{"formula": "Sc4Pd2CuAg", "sg": "#166", "xc": "DFT (r2SCAN)", "average partial charge on scandium by Bader partitioning [e]": 1.56, "average partial charge on palladium by Bader partitioning [e]": -1.84, "average partial charge on copper by Bader partitioning [e]": -1.29, "average partial charge on silver by Bader partitioning [e]": -1.28}
{"formula": "Co5Zn2AlB2", "sg": "#127", "xc": "DFT (r2SCAN)", "formation enthalpy [eV per atom]": -0.1}
{"formula": "Zr2Mn3Sn", "sg": "#194", "xc": "DFT (r2SCAN)", "average partial charge on zirconium by Bader partitioning [e]": 1.14, "average partial charge on manganese by Bader partitioning [e]": -0.37, "average partial charge on tin by Bader partitioning [e]": -1.17}
{"formula": "Sc2Pt2Ga", "sg": "#15", "xc": "DFT (r2SCAN)", "R(450 nm) [%]": 43, "R(550 nm) [%]": 47, "R(633 nm) [%]": 55, "R(650 nm) [%]": 57}
{"formula": "Ca2Ni2Zn3", "sg": "#12", "xc": "DFT (r2SCAN)", "Ca-3d N(E_F) per eV per Ca atom": 0.42, "Ni-3d N(E_F) per eV per Ni atom": 0.50, "Zn-3d N(E_F) per eV per Zn atom": 0.011}
{"formula": "La3Rh2Ga3", "sg": "P-62m", "xc": "DFT (r2SCAN)", "R(450 nm) [%]": 47, "R(550 nm) [%]": 57, "R(633 nm) [%]": 58, "R(650 nm) [%]": 59}
{"formula": "C12H18Mn3N4O18", "sg": "P-1", "xc": "hybrid DFT (HSE06)", "computed band-gap energy [eV]": 2.5}
{"formula": "AuSn4Te2Se", "sg": "#10", "case": "119Sn nuclear gamma resonance (NGR) spectrum", "xc": "r2SCAN+rVV10", "mean isomer shift δ with respect to CaSnO3 or SnO2 [mm/s]": 3.04}
{"formula": "C10H18Cl4N4O2W", "sg": "C2/c", "xc": "r2SCAN+rVV10", "average partial charge on nitrogen by Bader partitioning [e]": -0.86, "average partial charge on hydrogen by Bader partitioning [e]": 0.12, "average partial charge on tungsten by Bader partitioning [e]": 2.18, "average partial charge on carbon by Bader partitioning [e]": 0.37, "average partial charge on oxygen by Bader partitioning [e]": -1.14, "average partial charge on chlorine by Bader partitioning [e]": -0.60}
{"formula": "SrCr2P2", "sg": "I4/mmm", "xc": "DFT (r2SCAN)", "electric field gradient V_zz at Sr [×10²¹ V/m²]": -2.66, "EFG asymmetry parameter η at the Sr site": 0.00, "magnitude of e²qQ/h at the Sr site [MHz]": 19.6, "highest nuclear quadrupole resonance frequency of strontium [MHz]": 3.27, "electric field gradient V_zz at Cr [×10²¹ V/m²]": 2.94, "EFG asymmetry parameter η at the Cr site": 0.00}
{"formula": "Th2Cr2C3", "sg": "#12", "xc": "DFT (r2SCAN)", "resistivity–mean free path product along the worst axis [×10⁻¹⁶ Ω m²]": 51.8}
{"formula": "BaSr2LaRh", "sg": "#123", "xc": "DFT (r2SCAN)", "Ba-5d N(E_F) per eV per Ba atom": 0.90, "Sr-4d N(E_F) per eV per Sr atom": 0.46, "La-5d N(E_F) per eV per La atom": 1.15, "La-4f N(E_F) per eV per La atom": 0.067, "Rh-4d N(E_F) per eV per Rh atom": 0.13}
{"formula": "Ti5Ir6In", "sg": "Cmmm", "xc": "DFT (r2SCAN)", "V/N [Å³/atom]": 15}
{"formula": "Ca3Ta2O8", "sg": "#88", "xc": "DFT (r2SCAN)", "B_0 [GPa]": 130}
{"formula": "IrGa2Al", "sg": "Cmcm", "xc": "DFT (r2SCAN)", "computed band-gap energy [eV]": 0.0}
{"formula": "Sr12As6N", "sg": "R-3", "xc": "r2SCAN+rVV10", "average partial charge on strontium by Bader partitioning [e]": 1.30, "average partial charge on arsenic by Bader partitioning [e]": -2.12, "average partial charge on nitrogen by Bader partitioning [e]": -2.57}